Simulation summary

formula  case  functional  remark  result
SiH3CH3 adsorbed on Ru/Si-terminated CsCl-type RuSi(110) precovered with 2.1 tmm per nm²  0.97 nm² cell, tmm: trimethylenemethane  RPBE//rev-vdW-DF2  the same calculation in rev-vdW-DF2 missed its lab check on clean surfaces; it may split as it lands  binding energy to the surface (negative if bound) -0.62 eV; weakening of adsorption relative to the clean surface (positive if weaker) 0.27 eV
MoOCl₄/Mo₃Si(110) (Si termination, CH₃ precoverage 5.9 nm⁻²)  A = 1.35 nm²  RPBE//rev-vdW-DF2  the same calculation in rev-vdW-DF2 missed its lab check on clean surfaces; the layer rearranges into a higher form than its reference, and a lower one may exist  binding energy to the surface (negative if bound) 0.56 eV; weakening of adsorption relative to the clean surface (positive if weaker) 2.20 eV
NH₂-adsorbed hydroxylated m-ZrO₂ (001) surface, 7.5 bridging OH groups/nm²  undissociated, 0.93 molecules/nm²  HSE06-D3//r²SCAN+rVV10  not checked against measurements  ΔE_ads (negative means binding) -0.90 eV
chd adsorbed on Rh(111) precovered with 1.3 hfac per nm²  1.57 nm² cell, chd: 1,3-cyclohexadiene, hfac: hexafluoroacetylacetonate  optB88-vdW//rev-vdW-DF2  the same calculation in rev-vdW-DF2 missed its lab check on clean surfaces  binding energy to the surface (negative if bound) -2.61 eV
Si/Ti-terminated Ti₅Si₃(0001) with adsorbed SiI₄  -  rev-vdW-DF2  this method missed its lab check; the program warned about an electronic state; some starts fell apart, so it may be short-lived  binding energy to the surface (negative if bound) -2.30 eV; ΔEf (vs. HI(g), SiH₄(g), H₂(g)) -4.97 eV
cyclic fragment cyclo[CH₂CH₂CH₂CH₂CH₂CH₂CH₂CH₂] adsorbed at the Al/Cu-terminated (101) facet of θ-CuAl₂  -  RPBE//rev-vdW-DF2  the same calculation in rev-vdW-DF2 missed its lab check  binding energy to the surface (negative if bound) 0.26 eV; formation energy with CH₄(g) and H₂(g) as reference states 7.06 eV
TiI₄/Al₃Ti(110) (Al termination, CH₃CH(CH₂)CH₃ precoverage 3.6 nm⁻²)  A = 1.4 nm²  rev-vdW-DF2  this method missed its lab check on clean surfaces; it may split as it lands  binding energy to the surface (negative if bound) -0.80 eV
incoming I atom adsorbed on Ir(111) with 2.9 CH₂CHCH₂ per nm² already on the surface  A = 1.03 nm²  RPBE//rev-vdW-DF2  the same calculation in rev-vdW-DF2 missed its lab check on clean surfaces  binding energy to the surface (negative if bound) -1.79 eV; weakening of adsorption relative to the clean surface (positive if weaker) 0.58 eV
CF₄ on the fully Si–Cl terminated Si(111) surface  undissociated, 0.87 molecules/nm²  r²SCAN+rVV10  not checked against measurements  ΔE_ads (negative means binding) -0.16 eV
SiH₂I₂ on F-covered, Si-terminated TiSi₂(111) (C54 phase, F coverage 15.4 nm⁻²)  A = 1.36 nm²  optB88-vdW//rev-vdW-DF2  the same calculation in rev-vdW-DF2 missed its lab check on clean surfaces; the surface itself rearranges; the layer rearranges into a lower form than its reference; the layer has a lower arrangement that the search missed; may include a further rebuilding of the surface  binding energy to the surface (negative if bound) -0.64 eV
SiH₂Br₂ adsorbate on a Sc/Si-terminated ScSi(010) slab (bulk axes c < a < b)  -  r²SCAN+rVV10//rev-vdW-DF2  the same calculation in rev-vdW-DF2 missed its lab check; an adsorbate has partly split; some starts fell apart, so it may be short-lived  binding energy to the surface (negative if bound) -3.22 eV; ΔEf (vs. HBr(g), SiH₄(g), H₂(g)) -4.81 eV
PH₃/α-cristobalite SiO₂(101) with 4.9 Cl nm⁻²  undissociated, 0.61 molecules/nm²  ωB97M-V//r²SCAN+rVV10  not checked against measurements  ΔE_ads (negative means binding) -0.26 eV
SiH₂Cl₂ adsorbed on Co/Si-terminated CoSi(100) precovered with 1.3 iPr-amd per nm²  1.56 nm² cell, iPr-amd: N,N'-diisopropylacetamidinate  rev-vdW-DF2  this method missed its lab check on clean surfaces; it may split as it lands  binding energy to the surface (negative if bound) -1.78 eV
MeOH adsorbed on AlN(0001), with OH on three in four of the top Al atoms and H2O on the rest  undissociated, 1.00 molecules/nm²  RPBE-D3//r²SCAN+rVV10  not checked against measurements; the slab has an unscreened polarization field; the surface is metastable, as it has a lower form  ΔE_ads (negative means binding) -0.65 eV
Ru(acac)3 adsorbed on Ru(10-15) precovered with 5.9 NH per nm²  1.69 nm² cell, acac: acetylacetonate  r²SCAN+rVV10//rev-vdW-DF2  the same calculation in rev-vdW-DF2 missed its lab check on clean surfaces; the layer rearranges into a higher form than its reference, and a lower one may exist; the search may have missed a lower arrangement of the layer  binding energy to the surface (negative if bound) -3.11 eV; weakening of adsorption relative to the clean surface (positive if weaker) 3.31 eV
BF₃ on fluorinated cubic bixbyite In₂O₃(111) with F_br at 3.4 nm⁻²  undissociated, 0.56 molecules/nm²  rev-vdW-DF2//r²SCAN+rVV10  not checked against measurements  ΔE_ads (negative means binding) -1.39 eV
SiH₂Cl₂/fluorinated anatase-TiO₂(001), 4.7 nm⁻² terminal F  undissociated, 0.78 molecules/nm²  RPBE-D3//r²SCAN+rVV10  not checked against measurements; partly dissociated, with a bond stretched by over 18%; the real surface's reconstruction is left out; at best metastable, as a reacted form is lower in r2SCAN+rVV10  ΔE_ads (negative means binding) -0.36 eV
OH adsorbed on a bare RuO₂(110) slab  undissociated, 0.85 molecules/nm²  r²SCAN+rVV10  this method missed its lab check; the slab's magnetism is unchecked; the slab's magnetism is probably much exaggerated  ΔE_ads (negative means binding) -3.06 eV
cyclo[C(CH2CH3)CH2CH2CH2CH] adsorbed on Al-terminated Ni2Al3(10-11)  -  optB88-vdW//rev-vdW-DF2  the same calculation in rev-vdW-DF2 missed its lab check  binding energy to the surface (negative if bound) -1.67 eV; formation energy with CH₄(g) and H₂(g) as reference states 4.21 eV
atomic N adsorbed on β-Si3N4(0001) with 6.0 Si-H and 6.0 NH per nm²  adsorbate loading of 0.67 per nm²  r²SCAN+rVV10  not checked against measurements; at best metastable, as a reacted form is lower in r2SCAN+rVV10; a bond of the surface opens  ΔE_ads (negative means binding) -1.78 eV; binding energy relative to ½ N₂ (negative = more stable than ½ N₂) 3.01 eV
SiMe3(NMe2) adsorbed on a free monolayer of MoSe2  undissociated, 0.66 molecules/nm²  rev-vdW-DF2//r²SCAN+rVV10  not checked against measurements  ΔE_ads (negative means binding) -0.51 eV
C5H5N/bare ZrN(100)  undissociated, 0.73 molecules/nm²  r²SCAN+rVV10  this method missed its lab check  ΔE_ads (negative means binding) -2.32 eV
atomic I adsorbed on Al-terminated γ-TiAl(110) precovered with 17.5 Al per nm²  A = 1.37 nm²  optB88-vdW//rev-vdW-DF2  the same calculation in rev-vdW-DF2 missed its lab check on clean surfaces  binding energy to the surface (negative if bound) -2.99 eV; weakening of adsorption relative to the clean surface (positive if weaker) -0.39 eV
CH₃/MoSi₂(112) adsorption system (tetragonal phase, Si-terminated, 16.9 Si/nm² preadsorbed)  A = 1.24 nm²  rev-vdW-DF2  this method missed its lab check on clean surfaces; the surface itself rearranges; the layer rearranges into a lower form than its reference; the layer has a lower arrangement that the search missed  binding energy to the surface (negative if bound) -2.98 eV